Computed values

## free-standing (111) slab of monoclinic (P21/c) Hf0.5Zr0.5O2 with 8 cation layers, Hf and Zr in alternate planes, bare
one-shot HSE06 on r2SCAN+rVV10 orbitals and geometries results
remark: not checked against measurements
surface energy σ (mean of both faces): 1.29 J/m^2
relative energy with the bulk monoclinic (P21/c) phase set to zero: 247.2 meV per cation

## freestanding HfO2 membrane with (111) faces and 5 cation layers, derived from the polar oIII polymorph (Pca2_1), polar axis c, at +3% biaxial strain, with 1 × (OH⁻ added on the positive face and H⁺ added on the negative face) per 48 Å² cell
LDA on r2SCAN+rVV10 geometries results
remark: not checked against measurements
surface energy σ (mean of both faces, relative to the equally strained crystal and free H2O at 0 K): 1.28 J/m^2
energy relative to the bulk monoclinic (P21/c) phase without strain and free H2O at 0 K: 529.2 meV per cation
excess energy of the equally strained parent bulk over the zero-strain bulk monoclinic polymorph (P21/c): 147.5 meV per cation
ΔE per surface charge pair added by H2O uptake, vs. the bare slab (negative if favorable): -2.095 eV